PtRu2O6 in P-3m1, no. 164
functional: DFT-r2SCAN
mean spins with what they induce (Ru): 0.71 μB

C24H24CoN6O4 in P-1, no. 2
functional: r²SCAN+rVV10
mean spins with what they induce (Co): 3 μB

CsRbEu2Bi2 in P4mm
functional: r²SCAN+U
mean spins with what they induce (Eu): 6.94 μB

GdYCBr2 in P3m1
functional: r²SCAN+rVV10
mean spins with what they induce (Gd): 7 μB

Ca2CuO3 in Immm
functional: DFT-r2SCAN
mean spins with what they induce (Cu): 0.58 μB

La2CoHfO6 in P21/c, no. 14
functional: r²SCAN+U
mean spins with what they induce (Co): 3 μB

Gd2Si2O7 in Pnma
functional: DFT-r2SCAN
mean spins with what they induce (Gd): 7 μB

Na2EuZnSb2 in Pmc21
functional: r²SCAN+U
mean spins with what they induce (Eu): 6.98 μB

Mn2PaF11 in C2/c, no. 15
functional: r²SCAN+U
mean spins with what they induce (Mn): 4 μB

Cs2ReI5Br in I4mm, no. 107
functional: r²SCAN+rVV10
mean spins with what they induce (Re): 3 μB

CsGdS2 in R-3m, no. 166
functional: r²SCAN+rVV10
mean spins with what they induce (Gd): 7 μB

BaLa2IrO6(O2) in P2/m, no. 10
functional: DFT-r2SCAN
mean spins with what they induce (Ir): 2.78 μB

Bi2NiTiO6 in R3, no. 146
functional: r²SCAN+U
mean spins with what they induce (Ni): 2 μB

La2MnNiSi4 in Amm2
functional: DFT-r2SCAN
mean spins with what they induce (Mn): 3.75 μB

AgCrMo2O8 in P-3m1, no. 164
functional: r²SCAN+U
mean spins with what they induce (Cr): 3 μB

Cs2KCrH6 in Fm-3m, no. 225
functional: DFT-r2SCAN
mean spins with what they induce (Cr): 3 μB

ScZr2Co2 in P4/mbm, no. 127
functional: DFT-r2SCAN
mean spins with what they induce (Co): 0.80 μB

Bi2NiMnO6 in P21/c, no. 14
functional: r²SCAN+U
mean spins with what they induce (Ni): 2 μB
mean spins with what they induce (Mn): 3 μB

MgNbF6 in C2/m, no. 12
functional: DFT-r2SCAN
mean spins with what they induce (Nb): 1 μB

Na2BaGdF8 in I-4m2, no. 119
functional: DFT-r2SCAN
mean spins with what they induce (Gd): 5.99 μB

Ca2AlTiO5 in Cc, no. 9
functional: r²SCAN+U
mean spins with what they induce (Ti): 1 μB

Mg2InWO6 in P1, no. 1
functional: r²SCAN+U
mean spins with what they induce (W): 1 μB

NiSbF in Pmn21, no. 31
functional: DFT-r2SCAN
mean spins with what they induce (Ni): 1.18 μB

K2EuBe2F8 in R-3m, no. 166
functional: r²SCAN+U
mean spins with what they induce (Eu): 7 μB